Task: estimate the RPBE on rescaled r²SCAN geometries result for the substitutional Mg-Cl pair (both on Cu sites) in Cu in Fm-3m, #225 (supercell with 108 lattice sites) (remark: the same calculation in r2SCAN missed its lab check on indium's pairs in Cu and Ag).
Answer: E_bind for the most energetically favourable geometry found (positive if bound) 0.223 eV